First-principles data

At the r²SCAN+rVV10 level, single Ru atom on freestanding 1T-PtS2 monolayer with two S vacancies at nearest sites on opposite faces (where it lands, in a periodic sheet of 46 atoms) shows a highest filled level relative to the vacuum (on the atom's side) of -5.53 eV and a lowest empty level relative to the vacuum (on the atom's side) of -4.83 eV.
At the r²SCAN + a Boltzmann size-effect model level, D022 TaPd3 (I4/mmm, tetragonal) (averaged over orientations, single crystal with fully diffuse surfaces) (remark: not checked against measurements; its bulk resistivity comes from a calculation that missed its lab check) shows a thin-film resistivity at 295 K (5 nm thick) of 24.3 μΩ cm, a thin-film resistivity at 295 K (10 nm thick) of 17.5 μΩ cm, a thin-film resistivity at 295 K (20 nm thick) of 13.7 μΩ cm and a thin-film resistivity at 295 K (50 nm thick) of 11.3 μΩ cm.
According to DFT-r2SCAN, tetragonal (P42/nmc) Hf0.5Zr0.5O2 with Al on 12.5% of the cation sites, Ge on 6.25% of the cation sites and compensating vacancies on 3.12% of the O sites (stress-free, one quasi-random Hf13Zr13Al4Ge2O62 cell) (remark: not checked against measurements; the tetragonal cell is distorted, and is tetragonal only on average) has a mean optical permittivity of 4.58.
At the DD-r²SCAN level, Pb on Si's site in beta-Si3N4 (P63/m) (in its lowest form at each charge) (remark: not checked against measurements) shows a transition level above valence band (0/-2) of 3.77 eV, a pressure coefficient of the transition level's height above the valence band (0/-2) of -8 meV/GPa and a pressure coefficient of the transition level's depth below the conduction band (0/-2) of 22 meV/GPa.
According to rev-vdW-DF2//r²SCAN+rVV10, the removal of one surface atom as S(g) on monolayer MoS2 (1.40 nm² cell) (remark: not checked against measurements; an upper bound) has a removal energy (at the easiest site found, with any ligands taken from the surface) of 6.06 eV.
According to RPBE-D3//r²SCAN+rVV10, HfI4 adsorbed on dried amorphous SiO2, with strained, exposed Si and 1.4 free OH per nm² (coverage 0.69 per nm², reacted: its Hf on 1 O, 1 of its I on 1 Si, inserted into a surface bond, and in the surface 1 Si-O bond opened) (remark: the same calculation in r2SCAN+rVV10 missed its lab check; one small patch, and a learned potential made the glass; the surface is metastable, as it has a lower form; other products may be lower) has a reactive adsorption energy from the gas (negative if exothermic) of -1.34 eV.
At the DFT-r2SCAN level, an O atom (bonded to 4 In; 3.50 Å from the defect) at interstitial H (charge -1; as H on metal; nearest metals In at 1.8 Å, In at 2.0 Å, In at 2.5 Å, In at 3.3 Å and In at 3.7 Å) in amorphous In2O3 (remark: such values missed their lab check; a learned potential made the glass; usually not the lowest form at this charge; the sign means little, as η is near 1) shows a quadrupole coupling C_Q of ¹⁷O of 1.93 MHz and a field-gradient asymmetry η of 0.90.
According to HSE06 (partly with r²SCAN force constants) + T-matrix and Boltzmann transport, Zr on Si's site in 3C-SiC (F-43m) (neutral) (remark: the same calculation in r2SCAN missed its lab check; may not be converged in the phonon mesh; from a small supercell, whose images affect the defect strongly) has a lattice thermal conductivity at 300 K (1e17 defects/cm³) of 536 W/(m K), a lattice thermal conductivity at 300 K (1e18 defects/cm³) of 502 W/(m K), a lattice thermal conductivity at 300 K (1e19 defects/cm³) of 394 W/(m K) and a lattice thermal conductivity at 300 K (1e20 defects/cm³) of 213 W/(m K).
At the scalar-relativistic MP2 level, the Rh–Ag pair (neutral atoms, isolated) (lowest electronic state found, relative to the separate atoms) (remark: not checked against measurements; less sure, as one determinant describes the pair poorly) shows an interaction energy (0.45 Å apart) of 4101.8 eV.
According to r²SCAN with semicore states, an O atom (bonded to 1 In and 3 Ga at 1.90 to 2.42 Å) in amorphous InGaZnO4 of low density (4.75 g/cm³) (defect-free, quenched sample 7) (remark: such values missed their lab check; a learned potential made the glass) has a quadrupole coupling C_Q of ¹⁷O of 3.35 MHz.
At the r²SCAN+rVV10 level, (CH3)2AlCl adsorbed on Si(100)-(2×1) with each dimer atom bonded to a single H (coverage 0.85 per nm², intact) (remark: not checked against measurements; counts from the monomer, though the vapour can be largely dimers) shows an adsorption energy (negative if bound) of -0.59 eV.
At the DFT-r2SCAN level, amorphous gallium zinc oxide (Ga:Zn = 1:2) with self-trapped holes forming a peroxide defect of charge +2 (on atoms within a few Å of an O site at the top of the valence band, originally bonded to Ga at 1.82 Å, Zn at 1.90 Å, Zn at 1.92 Å) (remark: a learned potential made the glass; not checked against measurements, and a related check on crystals missed; one site in one model; the holes would rather be in the valence band) shows a transition level below conduction band (+2/0) of 1.67 eV and a transition level above valence band (+2/0) of -0.11 eV.